Simulation summary

Calculations on a neutral nickel vacancy defect in L12 Ni₃Cu (Ni-rich limit) with r²SCAN yield a defect formation energy of 1.41 eV.
Calculations on a neutral antimony vacancy defect in rhombohedral InGa₄Sb₅ (space group R3m) (under Sb-rich growth conditions, 3a site at x = 0, y = 0, z = 0.65) with r²SCAN+rVV10 yield a defect formation energy of 1.49 eV.